DFT results

Calculations on C substituting for Si at the tetragonal MoSi₂(110)/N-terminated WC-type TaN(0001) coincidence interface (one impurity atom per 0.71 nm², near-coincidence match of 4:9 surface cells, in-plane rotation 0.1°, misfit accommodated by straining TaN 2.8% and 2.5%) with r2SCAN meta-GGA (remark: this method missed its lab check; an idealized interface, with no sites tried inside the TaN; the fracture surfaces are metastable; the host has moments that may be an artifact) yield a Rice-Wang strengthening energy per solute atom (positive = strengthening, negative = embrittling), solute remaining on the MoSi₂ surface of -1.87 eV and a segregation-induced change in W_sep per unit area (solute staying on the MoSi₂ fracture surface) of -0.42 J/m2.
Calculations on Ge at the Σ3 (111)[1-10] symmetric tilt grain boundary in fcc Rh (one solute atom per 0.75 nm²) with r2SCAN meta-GGA (remark: only its sign was checked against measurements; the host has moments that may be an artifact) yield a Rice-Wang change in cleavage work per impurity atom (negative when embrittling), impurity at its minimum-energy site on either cleaved surface of -0.86 eV and a solute-induced change in work of separation, with the solute at its most stable site on either fracture surface of -0.18 J/m2.
Calculations on Mo substituting for W at the (114)[1-10] symmetric tilt grain boundary in C11b WSi2 (one solute atom per 0.82 nm²) with RPBE (remark: not checked against measurements) yield a Rice-Wang change in cleavage work per impurity atom (negative when embrittling), impurity at its minimum-energy site on either cleaved surface of 0.00 eV.
With DFT (PBEsol), we obtain for substitution of Si by Co at the coherent interface formed by C54 TiSi₂(001) and the O-terminated (0001) surface of α-quartz SiO₂ (area per solute 0.59 nm², commensurate at 1:1 surface cells, twist angle of 0.1°, in-plane strains of -2.9% and -3.4% in SiO₂, lattice axes labelled a < b < c) (remark: the same calculation in r2SCAN missed its lab check; an idealized interface, with no sites tried inside the SiO2; may depend strongly on the coverage; the conductor would break within itself first; the fracture surfaces are metastable; the bare oxygen-rich face may have a lower form) a Rice-Wang strengthening energy per solute atom (positive = strengthening, negative = embrittling), solute remaining on the TiSi₂ surface of -0.50 eV.
Calculations on Al at the coincidence interface of Ir(111) with N-terminated WC-type TaN(0001) (one solute atom per 1.02 nm², matched at 16:13 surface cells, rotated by 13.9°, TaN strained by 2.7% and 2.7%) with r2SCAN meta-GGA (remark: this method missed its lab check; an idealized interface, with no sites tried inside the TaN; the fracture surfaces are metastable) yield a Rice-Wang strengthening energy per solute atom (positive = strengthening, negative = embrittling), solute remaining on the TaN surface of 0.65 eV and a segregation-induced change in W_sep per unit area (solute staying on the TaN fracture surface) of 0.10 J/m2.
Calculations on gold at the coincidence-lattice interface of copper (111) with the tantalum-terminated (0001) face of WC-type TaN (one impurity atom per 0.66 nm², near-coincidence match of 4:3 surface cells, in-plane rotation 30°, misfit accommodated by straining TaN -0.6% and -0.6%) with RPBE (remark: the same calculation in r2SCAN missed its lab check; an idealized interface, with no sites tried inside the TaN; the conductor would break within itself first) yield a Rice-Wang change in cleavage work per impurity atom (negative when embrittling), impurity left on the Cu side of the cleaved interface of -0.42 eV.
With DFT (PBEsol), we obtain for Zr at the coincidence interface of Ru(0001) with β-Si3N4(0001) (one solute atom per 1.58 nm², matched at 25:3 surface cells, rotated by 30°, Si3N4 strained by 2.6% and 2.6%) (remark: the same calculation in r2SCAN missed its lab check; an idealized interface, with no sites tried inside the Si3N4; the fracture surfaces are metastable; includes a transfer of charge that parted faces wouldn't have) a Rice-Wang strengthening energy per solute atom (positive = strengthening, negative = embrittling), solute remaining on the Si₃N₄ surface of 0.14 eV.
Calculations on Ru substitution for Cu at the (112)[1-10] symmetric tilt GB in CuAl₂ (θ phase) (1 solute atom per 0.83 nm²) with r2SCAN meta-GGA (remark: not checked against measurements; the fracture surfaces are metastable) yield a Rice-Wang change in cleavage work per impurity atom (negative when embrittling), impurity at its minimum-energy site on either cleaved surface of 0.63 eV, a solute-induced change in work of separation, with the solute at its most stable site on either fracture surface of 0.12 J/m2 and an E_seg^FS (substitutional in bulk CuAl₂ → lowest-energy site on either fracture surface, negative = bound) of -0.27 eV.
With DFT (PBEsol), we obtain for the P_Sc substitutional defect at the Al₃Sc(111)/Ti(0001) coincidence-lattice interface (Γ = 1/0.87 atoms/nm², 1:4 interface supercell, twisted by 0°, Ti lattice strained -1.6% and -1.6%) (remark: the same calculation in r2SCAN missed its lab check; an idealized interface, with no sites tried inside the Ti; the conductor would break within itself first) a Rice-Wang change in cleavage work per impurity atom (negative when embrittling), impurity left on the Ti side of the cleaved interface of -0.13 eV.
Calculations on Ti substituting on the Si sublattice at the symmetric Σ9 (221)[1-10] tilt grain boundary in C1 (fluorite) CoSi₂ (1 solute atom per 1.27 nm²) with DFT (PBEsol) (remark: not checked against measurements) yield a change in Griffith work of interfacial separation per solute atom (Rice-Wang, negative if embrittling), solute kept at the site where cleavage finds it of 1.62 eV.
With r2SCAN meta-GGA, we obtain for interfacial Mn in the Ru(0001)/bcc-Ta(110) coincidence-lattice supercell (Γ = 1/0.76 atoms/nm², 6:5 interface supercell, twisted by 19.5°, Ta lattice strained 0.2% and -1.8%) (remark: this method missed its lab check; an idealized interface, with no sites tried inside the Ta; the conductor would break within itself first) a Rice-Wang change in cleavage work per impurity atom (negative when embrittling), impurity left on the Ru side of the cleaved interface of -0.51 eV and a change in work of separation per unit area (solute on the Ru fracture surface) of -0.11 J/m2.
With r2SCAN meta-GGA, we obtain for Li at the Σ5 (310)[001] symmetric tilt grain boundary in fcc Cu (one solute atom per 0.81 nm²) (remark: only its sign was checked against measurements) a change in Griffith work of interfacial separation per solute atom (Rice-Wang, negative if embrittling), solute kept at the site where cleavage finds it of -0.18 eV and a work of separation with solute minus that without, per area (solute not moved to another surface site after cleavage) of -0.04 J/m2.